DFT results

[ωB97M-V//ωB97X-D3(BJ) (ωB97X-V for some structures)] the gas-phase ligand exchange RuOF4 + Al(C2H5)3 → RuO(C2H5)F3 + Al(C2H5)2F: quantum tunnelling correction factor at 100 °C from the Eckart model for the highest transition state = 1, quantum tunnelling correction factor at 200 °C from the Eckart model for the highest transition state = 1, quantum tunnelling correction factor at 300 °C from the Eckart model for the highest transition state = 1, quantum tunnelling correction factor at 400 °C from the Eckart model for the highest transition state = 1
[ωB97M-V//ωB97X-D3(BJ)] vapor-phase ligand metathesis of GeH₄ with SiCl₄ giving GeH₃Cl and SiHCl₃: quantum tunnelling correction factor at 100 °C from the Eckart model for the highest transition state = 1, quantum tunnelling correction factor at 200 °C from the Eckart model for the highest transition state = 1, quantum tunnelling correction factor at 300 °C from the Eckart model for the highest transition state = 1, quantum tunnelling correction factor at 400 °C from the Eckart model for the highest transition state = 1
[ωB97M-V//ωB97X-D3(BJ)] gas-phase reaction Ir(hfac)(CO)₂ + NH₃ → IrH(hfac)(NH₂)(CO)₂, hfac: hexafluoroacetylacetonate: quantum tunnelling correction factor at 100 °C from the Eckart model for the highest transition state = 3.1, quantum tunnelling correction factor at 200 °C from the Eckart model for the highest transition state = 1.9, quantum tunnelling correction factor at 300 °C from the Eckart model for the highest transition state = 1.5, quantum tunnelling correction factor at 400 °C from the Eckart model for the highest transition state = 1.4
[ωB97M-V//ωB97X-D3(BJ)] gas-phase ligand exchange Cu(iPr-amd) + SiH2Cl2 → CuH + SiHCl2N(C(CH3)(NCH(CH3)2))(CH(CH3)2), iPr-amd: N,N'-diisopropylacetamidinate: quantum tunnelling correction factor at 100 °C from the Eckart model for the highest transition state = 1, quantum tunnelling correction factor at 200 °C from the Eckart model for the highest transition state = 1, quantum tunnelling correction factor at 300 °C from the Eckart model for the highest transition state = 1, quantum tunnelling correction factor at 400 °C from the Eckart model for the highest transition state = 1
[ωB97M-V//ωB97X-D3(BJ)] gas-phase reaction SiH₂I₂ + (CH₃)₂NNH₂ → SiHI₂NHN(CH₃)₂ + H₂: quantum tunnelling correction factor at 100 °C from the Eckart model for the highest transition state = 8.5, quantum tunnelling correction factor at 200 °C from the Eckart model for the highest transition state = 3.1, quantum tunnelling correction factor at 300 °C from the Eckart model for the highest transition state = 2, quantum tunnelling correction factor at 400 °C from the Eckart model for the highest transition state = 1.7
[ωB97M-V//ωB97X-D3(BJ)] the gas-phase protolysis Ti(NH2)CpCl2 + NH3 → Ti(NH2)2CpCl + HCl: quantum tunnelling correction factor at 100 °C from the Eckart model for the highest transition state = 1, quantum tunnelling correction factor at 200 °C from the Eckart model for the highest transition state = 1, quantum tunnelling correction factor at 300 °C from the Eckart model for the highest transition state = 1, quantum tunnelling correction factor at 400 °C from the Eckart model for the highest transition state = 1
[ωB97M-V//ωB97X-D3(BJ)] gas-phase reaction W(NH₂)₃Br₂ + NH₃ → W(NH₂)₄Br + HBr: quantum tunnelling correction factor at 100 °C from the Eckart model for the highest transition state = 1, quantum tunnelling correction factor at 200 °C from the Eckart model for the highest transition state = 1, quantum tunnelling correction factor at 300 °C from the Eckart model for the highest transition state = 1, quantum tunnelling correction factor at 400 °C from the Eckart model for the highest transition state = 1
[ωB97M-V//ωB97X-D3(BJ)] gas-phase protolysis ScCp3 + CH3OH → Sc(CH3O)Cp2 + CpH: quantum tunnelling correction factor at 100 °C from the Eckart model for the highest transition state = 1, quantum tunnelling correction factor at 200 °C from the Eckart model for the highest transition state = 1, quantum tunnelling correction factor at 300 °C from the Eckart model for the highest transition state = 1, quantum tunnelling correction factor at 400 °C from the Eckart model for the highest transition state = 1
[ωB97M-V//ωB97X-D3(BJ) (ωB97X-V for some structures)] reaction MoI₄(g) + SiHCl₃(g) → Mo(SiCl₃)I₃(g) + HI(g): quantum tunnelling correction factor at 100 °C from the Eckart model for the highest transition state = 1.1, quantum tunnelling correction factor at 200 °C from the Eckart model for the highest transition state = 1.1, quantum tunnelling correction factor at 300 °C from the Eckart model for the highest transition state = 1, quantum tunnelling correction factor at 400 °C from the Eckart model for the highest transition state = 1
[ωB97M-V//ωB97X-D3(BJ)] vapor-phase ligand metathesis of AlH(CH₃)Cl with SiH₄ giving AlH₂Cl and SiH₃CH₃: quantum tunnelling correction factor at 100 °C from the Eckart model for the highest transition state = 1.1, quantum tunnelling correction factor at 200 °C from the Eckart model for the highest transition state = 1.1, quantum tunnelling correction factor at 300 °C from the Eckart model for the highest transition state = 1, quantum tunnelling correction factor at 400 °C from the Eckart model for the highest transition state = 1
[ωB97M-V//ωB97X-D3(BJ)] gas-phase reaction TiI₄ + HBr → TiBrI₃ + HI: quantum tunnelling correction factor at 100 °C from the Eckart model for the highest transition state = 1.2, quantum tunnelling correction factor at 200 °C from the Eckart model for the highest transition state = 1.1, quantum tunnelling correction factor at 300 °C from the Eckart model for the highest transition state = 1.1, quantum tunnelling correction factor at 400 °C from the Eckart model for the highest transition state = 1.1
[ωB97M-V//ωB97X-D3(BJ)] gas-phase ligand exchange NbH3Cp2 + AlCl3 → NbH2Cp2Cl + AlHCl2: quantum tunnelling correction factor at 100 °C from the Eckart model for the highest transition state = 1, quantum tunnelling correction factor at 200 °C from the Eckart model for the highest transition state = 1, quantum tunnelling correction factor at 300 °C from the Eckart model for the highest transition state = 1, quantum tunnelling correction factor at 400 °C from the Eckart model for the highest transition state = 1
[ωB97M-V//ωB97X-D3(BJ)] gas-phase ligand exchange MoO2(acac)2 + SiH3N(CH3)2 → MoO2(N(CH3)2)(acac) + SiH3OC(CH3)(CHC(CH3)(O)), acac: acetylacetonate: quantum tunnelling correction factor at 100 °C from the Eckart model for the highest transition state = 1, quantum tunnelling correction factor at 200 °C from the Eckart model for the highest transition state = 1, quantum tunnelling correction factor at 300 °C from the Eckart model for the highest transition state = 1, quantum tunnelling correction factor at 400 °C from the Eckart model for the highest transition state = 1
[ωB97M-V//ωB97X-D3(BJ)] the gas-phase addition WOF4 + H2S → W(OH)(SH)F4: quantum tunnelling correction factor at 100 °C from the Eckart model for the highest transition state = 4.1, quantum tunnelling correction factor at 200 °C from the Eckart model for the highest transition state = 2.3, quantum tunnelling correction factor at 300 °C from the Eckart model for the highest transition state = 1.7, quantum tunnelling correction factor at 400 °C from the Eckart model for the highest transition state = 1.5
[ωB97M-V//ωB97X-D3(BJ)] the gas-phase oxidative addition Pt(CH2CHCH2)2 + GeH4 → PtH(CH2CHCH2)2(GeH3): quantum tunnelling correction factor at 100 °C from the Eckart model for the highest transition state = 1, quantum tunnelling correction factor at 200 °C from the Eckart model for the highest transition state = 1, quantum tunnelling correction factor at 300 °C from the Eckart model for the highest transition state = 1, quantum tunnelling correction factor at 400 °C from the Eckart model for the highest transition state = 1
[ωB97M-V//ωB97X-D3(BJ)] gas-phase protolysis Nb((CH3)3CN)(N(CH3)2)3 + CH3CH(CH3)OH → Nb(CH3CH(CH3)O)((CH3)3CN)(N(CH3)2)2 + HN(CH3)2: quantum tunnelling correction factor at 100 °C from the Eckart model for the highest transition state = 1, quantum tunnelling correction factor at 200 °C from the Eckart model for the highest transition state = 1, quantum tunnelling correction factor at 300 °C from the Eckart model for the highest transition state = 1, quantum tunnelling correction factor at 400 °C from the Eckart model for the highest transition state = 1